First-principles data

| crystal | space group | system | method | remark | result |
|---|---|---|---|---|---|
| Pb4S3Se | P21/m | (010) surface, 8.4 Å film | HISS+SOC | - | theoretical lowest direct band-gap energy E_dir 1.763 eV |
| β-NiC2O4 | - | neutral V_O center (2-fold site), 28-atom supercell | r2SCAN | not the ground state | net spin magnetic moment per cell 8 μ_B; maximum local spin moment 1.706 μ_B |
| Pt2Ag3 | I4/mmm, no. 139 | (101) face, 8.3-Å-thick slab | v2-sregTM | - | D(E) averaged from about 0.2 eV below to about 0.2 eV above E_F 0.520 states/eV per atom |
| hexagonal YGaO3 | P63cm | Rh substituting for Ga, 1 in 6 | PBEsol | - | net spin magnetic moment per cell 2 μ_B; maximum local spin moment 1.145 μ_B |
| LaNi2GeSb | P4/nmm | (110) surface, 4.3 Å film | HSE06 | - | theoretical energy gap 0.00 eV |
| ordered Mg3In0.75Ga0.25 | P4/mmm, no. 123 | Al_Mg center (site 4 of 5), substituted fraction x = 1/48 | HSE06 | - | D(E) averaged from about 0.4 eV below to about 0.4 eV above E_F 0.330 states/eV per atom |
| AuGaSe2 | I-42m | (101) surface, 15.4 Å film | HISS | - | VBM depth below vacuum 6.85 eV |
| TiS | P63/mmc | Sb substituting for Ti, 1 in 18 | HSE06 | - | D(E) averaged from about 0.4 eV below to about 0.4 eV above E_F 0.393 states/eV per atom |
| CoI2O6 | P21, no. 4 | S_O center (site 1 of 6), substituted fraction x = 1/24 | r2SCAN | - | a-axis length 5.582 Å; cell parameter along the b axis 5.221 Å; unit-cell edge length c 9.463 Å; average nearest-neighbor distance at the 2-coordinate dopant site 2.338 Å; change in average atomic volume 4.121 % |
| Li2PdBr6 | P-31m | sheet, 1 layer | HSEsol | - | VBM depth below vacuum 7.88 eV |
| Ga4Al4As7Sb | Cm, no. 8 | neutral V_As center (site 7 of 7), 32-atom supercell | HSE06 | - | theoretical E_LUMO − E_HOMO 0.000 eV |
| Rh5Sn | Cmmm, no. 65 | neutral V_Rh center (site 1 of 3), 36-site supercell, μ_Rh at the Rh-rich limit | r2SCAN | - | defect formation energy 1.05 eV |
| Nb6MoRu | I4/mmm, no. 139 | (100) face, 9.1-Å-thick slab | SevenNet-0 (machine-learned potential) | - | E_surf 2.27 J m-2 |
| BiS2 | C2/m | Pb substituting for Bi (site 1 of 2), 1 in 12 | r2SCAN+D3(BJ) | doubtful | ΔE_sub 0.29 eV |
| InAl2As3 | P1 | P substituting for As (site 6 of 6), 1 in 12 | PET-OMAD-S+D3(BJ) (machine-learned potential) | - | ΔE_sub -0.20 eV |
| AcAt3 | - | (0001)-oriented slab, t ≈ 12 Å, outermost At atoms replaced with Br | HSE06 | - | E_vac − E_CBM 2.69 eV |
| LiAg3Ru2O6 | C2/m | (010) surface, 4.4 Å film | r2SCAN | - | E_surf 1.48 J m-2 |
| Li5ReN4 | Pmmn, no. 59 | Tc_Re center, substituted fraction x = 1/4 | TASK | - | strong-absorption onset (α = 10 μm⁻¹) 3.585 eV; reflectance at 589 nm 15.74 %; n(589 nm) 2.316; imaginary part of the refractive index at 589 nm 0.000; n(193 nm) 1.888; imaginary part of the refractive index at 193 nm 1.234 |
| ZrNbN | P4/nmm, no. 129 | (100) face, 4.9-Å-thick slab | r2SCAN+rVV10 | doubtful | D(E) averaged from about 0.2 eV below to about 0.2 eV above E_F 0.604 states/eV per atom |
| LaCuO3 | R-3c | Ag substituting for Cu, 1 in 8 | HISS | - | D(E) averaged from about 0.4 eV below to about 0.4 eV above E_F 0.163 states/eV per atom |
| Ti4Mo2Si5 | C2/c, no. 15 | Ga_Si center (next to 4 Mo, 2 Si and 4 Ti), substituted fraction x = 1/20 | r2SCAN+SOC | doubtful: it includes the strain energy of another functional's geometry | ΔE_sub 0.64 eV |
| FeCu8 | I4/mmm, no. 139 | - | r2SCAN | not the ground state | theoretical energy gap 0.00 eV |
| InSbS | C2/m | sheet, 4 layers | r2SCAN+D3(BJ) | - | cleavage energy 0.33 J m-2 |
| CsRbTe3 | Cmc21, no. 36 | (110) face, 13.7-Å-thick slab | TASK | - | VBM depth below vacuum 3.91 eV |
| YMnSi | Pnma, no. 62 | neutral V_Y center, 24-atom supercell | PBEsol | - | D(E) averaged from about 0.4 eV below to about 0.4 eV above E_F 0.829 states/eV per atom; spin polarisation near the Fermi level 2.01 %; net spin magnetic moment per cell 0.524 μ_B; maximum local spin moment 2.969 μ_B |
| Cs2NaTiCl6 | Fm-3m, no. 225 | (110) face, 7.3-Å-thick slab | r2SCAN | - | maximum local spin moment 0.855 μ_B |
| Zn2Mo3O8 | P63mc, no. 186 | - | PBEsol | doubtful: this method may have relaxed the cell to another structure than the given one | D(E) averaged from about 0.4 eV below to about 0.4 eV above E_F 0.104 states/eV per atom |
| Ba2HgAsSb | P-1, no. 2 | neutral V_As center, supercell size: 30 atoms, reference: pure elements | HSE06 | doubtful: it includes the strain energy of another functional's geometry | defect formation energy 1.97 eV |
| Sc4Y4As4Bi3Sb | R3m, no. 160 | - | PBEsol | - | V/N 24.6 Å³/atom |
| Zr2AgIn | P4/mmm | - | PBEsol | - | D(E) averaged from about 0.2 eV below to about 0.2 eV above E_F 0.762 states/eV per atom; Fermi-surface average of v_F 4.020 10⁵ m/s; polycrystalline shear modulus in the Voigt-Reuss-Hill approximation 46.02 GPa; E_VRH 121.4 GPa; elastic stiffness constant C11 149.1 GPa; elastic stiffness constant C12 81.85 GPa |
| alpha-NdB3O6 | - | - | mBEEF | - | theoretical largest energy gap near the Fermi level 2.430 eV; theoretical E_LUMO − E_HOMO 2.430 eV |
| purple plague (AuAl2) | Fm-3m, no. 225 | Ge_Au center, substituted fraction x = 1/8 | LDA | - | D(E) averaged from about 0.4 eV below to about 0.4 eV above E_F 0.255 states/eV per atom |